CaPtZn2 [Pnma] by r²SCAN => mean Bader basin volume (Ca) 14.1 Å³, mean Bader basin volume (Pt) 27.0 Å³, mean Bader basin volume (Zn) 17.5 Å³
C4H5CdClN2O3 [P21/c] by r2SCAN+rVV10 => hole mass (along a) 48 m_e
Y3Ag2In4 [C2/m] by r²SCAN => log moment slope with log volume -1.64, hydrostatic bulk modulus 67.3 GPa
WPt14Cu [P4/mmm] by r²SCAN => absorption of a small sphere in water (400 to 700 nm) 10 μm²/μm³, absorption of a small sphere in water (700 to 1350 nm) 2.1 μm²/μm³
Sr2Ca2CoFe3O12 [Pm] by r2SCAN+U => calculated band gap 0.00 eV
Sr4Ni3C5 [C2/m] by r²SCAN => mean Bader basin volume (Sr) 19.3 Å³, mean Bader basin volume (Ni) 19.4 Å³, mean Bader basin volume (C) 15.4 Å³
RaFe2P2 [I4/mmm] by HSE => calculated band gap 0.11 eV
Rh6PtZn [C2/m] by r²SCAN => colour CIELAB (L*) 91, colour CIELAB (a*) 0.00, colour CIELAB (b*) 3, colour CIELAB (C*) 3
Cs3LiCr2Cl9 [C2/m] by r2SCAN+U+rVV10 => electron mass (at 13° from [10−1]) 0.41 m_e, electron mass (along b) 1.7 m_e, electron mass (at 23° from the normal to the ab plane) 1.8 m_e
Mo2NiRh9 [P-1] by r²SCAN => field gradient Vzz (Mo) 1.79 ×10²¹ V/m², field gradient's asymmetry (Mo) 0.55, quadrupole coupling size (Mo) 0.951 MHz, highest NQR line (Mo) 0.271 MHz, field gradient Vzz (Ni) 1.98 ×10²¹ V/m², field gradient's asymmetry (Ni) 0.70
AgC2N5 [P21/c] by r²SCAN => electron mass (along b) 7.7 m_e, electron mass (at 4° from a) 8.9 m_e, electron mass (at 4° from the normal to the ab plane) 15 m_e
ScAg4Sn [P6/mmm] by r²SCAN => plasma frequency 4.45 eV, rms Fermi velocity 6.73 ×10⁵ m/s, resistivity times mean free path 18.5 ×10⁻¹⁶ Ω m², lowest plasma frequency 3.84 eV, highest plasma frequency 4.73 eV, resistivity times mean free path along best axis 16.7 ×10⁻¹⁶ Ω m²
Ti3SiCN [P-3m1] by r²SCAN => plasma frequency 3.23 eV, rms Fermi velocity 4.30 ×10⁵ m/s, resistivity times mean free path 22.7 ×10⁻¹⁶ Ω m², lowest plasma frequency 2.58 eV, highest plasma frequency 3.51 eV, resistivity times mean free path along best axis 18.5 ×10⁻¹⁶ Ω m²
WNi2Rh6 [C2/m] by r²SCAN => formation energy -0.09 eV per atom
LuNi2B2C [I4/mmm] by r²SCAN => interband ε2 (0.5 eV) 12, interband ε2 (0.75 eV) 13, interband ε2 (1 eV) 22, interband ε2 (1.25 eV) 21, interband ε2 (1.5 eV) 21, interband ε2 (2 eV) 18
Rb2Pb2BiSb [P3m1] by r2SCAN+rVV10 => mean electron effective mass 0.37 electron masses
Sr3Ni4Zn4 [I-43m] by r²SCAN => states at the Fermi level per eV per atom of its element (Sr 4d) 0.78, states at the Fermi level per eV per atom of its element (Ni 3d) 0.82, states at the Fermi level per eV per atom of its element (Zn 3d) 0.014
BaIr2Ga3 [Cmcm] by r²SCAN => plasma frequency 3.30 eV, rms Fermi velocity 4.60 ×10⁵ m/s, resistivity times mean free path 22.3 ×10⁻¹⁶ Ω m², lowest plasma frequency 3.17 eV, highest plasma frequency 3.52 eV, resistivity times mean free path along best axis 20.4 ×10⁻¹⁶ Ω m²
Rb2Te3 [Pnma] by r²SCAN => r2SCAN gap without the coupling 0.95 eV
Zr3V2Ge3 [P63/mcm] by r²SCAN => largest spin moment within a sphere 1.50 μB, mean spin splitting in the top 1 eV of filled states 0.043 eV, mean spin splitting in the bottom 1 eV of empty states 0.037 eV, largest spin polarisation of a current 0.0 %, best other order less best altermagnet 43 meV per magnetic atom
Li5NiF8 [Cmmm] by r2SCAN+U => volume 9.6 Å³ per atom
LaAu6Ga4 [P-6m2] by r²SCAN => nearest neighbours (Au–Ga) 2.55 Å, nearest neighbours (La–Au) 3.33 Å
CdPd2(PO4)2 [Fddd] by r²SCAN => electrons per atom (filled shells, O 2p) 5.0, band centre from the valence band top (filled shells, O 2p) -4.79 eV
BaCu2O4 [I41/a] by r2SCAN + SOC => valence spin splitting 0.00 meV, valence spin splitting coefficient α 0.00 eV Å, conduction spin splitting 0.00 meV, conduction spin splitting coefficient α 0.00 eV Å